First-principles data

r²SCAN predicts that trigonal Ca₃Rh₂Pd₂As₄ (P3̄m1) has a position of the reflectivity dip of 700 nm and a dip reflectance of 40 %. r²SCAN gives rhombohedral Li₂GdIO₆ (R3̄) a Gd magnetic moment of 6.86 μB. r²SCAN gives trigonal RbCu₃O₂ (P3̄m1) a shortest Cu–O bond length of 1.83 Å and a shortest Rb–O bond length of 3.29 Å. r²SCAN predicts that tetragonal Y₅GaSe₄ (I4/m) has a stiffness coefficient c11 of 160 GPa, a stiffness coefficient c12 of 37.8 GPa, a stiffness coefficient c13 of 22.2 GPa, a stiffness coefficient c33 of 193 GPa, a stiffness coefficient c44 of 33.8 GPa and a stiffness coefficient c66 of 47.4 GPa. HSE predicts that trigonal NiV₂Se₄ (P3̄m1) has a calculated direct band gap of 1.36 eV. HSE predicts that CsLiSnSe2 (C2/m) has a calculated bandgap of 1.88 eV. r²SCAN predicts that ScNiGe3 (Cmmm) has a per-atom electron population of the occupied Sc(3d) states of 1.9, an EF-referenced center of mass of the occupied Sc 3d partial DOS of -2.16 eV, a per-atom electron population of the occupied Ni(3d) states of 8.9, an EF-referenced center of mass of the occupied Ni 3d partial DOS of -2.84 eV, a per-atom electron population of the occupied Ge(4s) states of 1.4 and an EF-referenced center of mass of the occupied Ge 4s partial DOS of -9.38 eV. r²SCAN gives trigonal NaLiIrF₆ (P3̄1c) an Ir magnetic moment of 0.52 μB and a F magnetic moment of 0.04 μB. r2SCAN shifted to the HSE06 gap + SOC gives tetragonal Bi₂Cu₂ZrO₄S₂ (I4/mmm) a long-wavelength limit of the optical refractive index n∞ of 3.12, an ε_inf of 9.72, an index of refraction at 589 nm of 4.19, a birefringence Δn at long wavelengths of 0.035, a birefringence Δn at 589 nm of 0.538 and an energy at which direct absorption first reaches 1 per micrometre of 1.42 eV. r²SCAN predicts that rhombohedral V₇Al (R3̄m) has a bulk modulus of 126 GPa. r2SCAN+rVV10 shifted to the HSE06 gap gives CH9Cl2N5 (P21/c) a refractive index for 589 nm light polarised at an angle of 38° to the a-axis of 1.65, a RI at 589 nm (along b) of 1.70 and a refractive index at 589 nm at 33° to the c axis of 1.71. r2SCAN+rVV10 gives monoclinic FeNb₃Se₁₀ (Pm) a ρλ figure of merit along the worst transport axis of 504 ×10⁻¹⁶ Ω m² and a current spin polarisation P of 18 %. r²SCAN gives triclinic Cs₂TiP₄O₁₃ (P1̄) a stiffness coefficient c24 of 2.2 GPa, a stiffness coefficient c25 of 2.1 GPa, a stiffness coefficient c26 of -9.9 GPa, a stiffness coefficient c34 of 3.7 GPa, a stiffness coefficient c35 of 0.4 GPa and a stiffness coefficient c36 of -0.2 GPa. r2SCAN+U predicts that Rb3Mn2F7 (I4/mmm) has a net magnetization of 0.00 μB/atom. r²SCAN gives monoclinic SrZn₂F₆ (C2/m) a bulk modulus of 64 GPa. r²SCAN predicts that tetragonal Sr₂YPt₄Zn₃ (P4̄m2) has a density of states at the Fermi level of 0.48 per eV per atom.